Calculated properties

[PBEsol+DMFT at 600 K with a fixed double counting] Li5Mn3Sb4 (space group P-43m), double counting: fixed, kelvin: 600: magnetic ions' share of the states at the poorer edge of the gap by DMFT, taken as 0 if there is no gap or a wide band sets it = 0.0 %
[r2SCAN] ScPt2 (space group Immm): bulk modulus = 180 GPa
[r2SCAN] Hf6Ti2P (space group P-62m, No. 189), without spin polarization: energy of formation = -0.31 eV/atom
[PBE] Li5Sr2Ni2N4 (space group I4/mmm): largest atomic moment = 0.79 μB, magnetisation = 0.00 T, size of the spin polarisation at Fermi level = 0.0 %, lead of parallel spins over the best other order = -8 meV per magnetic atom
[r2SCAN] Ca5Ti3F16 (space group R-3m, No. 166) (remark: the magnetic order is undecided): net moment = 0.25 μB/atom
[r²SCAN+rVV10] InThSe3 (space group P-3m1): volume = 31.9 Å³/atom
[r²SCAN+rVV10] Cu3AsS4 (space group I-42m, No. 121): density = 4.57 g/cm³, energy above competing phases = 23 meV/atom, cohesive energy = 3.76 eV/atom, states at Fermi level = 0.03 per eV per atom; vs experiment: density = 4.38 g/cm³ (tetragonal, natural mineral, minor Sb)
[PBE] TmNiSi (space group Pnma): volume = 16.5 Å³/atom
[an optimally tuned hybrid (PBE-based)] KMgBi (space group P4/nmm, No. 129): tuned share of exact exchange at short range = 35.2 %, spread of the Wannier function that it's tuned on = 3.83 Å²
[a learned potential, on a structure that the potential relaxed and DFT didn't] Sr2OsO5 (space group C2/c, No. 15): volume by a learned potential, on a structure that it relaxed and DFT didn't = 13.55 Å³ per atom, formation energy by a learned potential, on a structure that it relaxed and DFT didn't = -2.184 eV per atom, energy above rivals by a learned potential, on a structure that it relaxed and DFT didn't = 55 meV per atom
[r2SCAN] LaCoIr3B4 (space group P2, No. 3): energy of formation = -0.58 eV/atom
[r²SCAN+rVV10] Ra3BiO3Br3 (space group R3m, No. 160): calculated band gap = 4.31 eV
[r2SCAN] Rb5TlO4 (space group P21212, No. 18): net moment = 0.00 μB/atom
[r²SCAN+rVV10] SrLaNiO4 (space group I4mm, No. 107): density = 6.49 g/cm³, energy above competing phases = -12 meV/atom, cohesive energy = 5.93 eV/atom, states at Fermi level = 0.07 per eV per atom
[r²SCAN+U+rVV10] VReBr6 (space group P31m, No. 157): largest atomic moment = 2.31 μB, magnetisation = 0.00 T, lead of parallel spins over the best other order = -139 meV per magnetic atom
[HSE06] Rh2TeS2 (space group Pbcn, No. 60): calculated least direct gap = 0.17 eV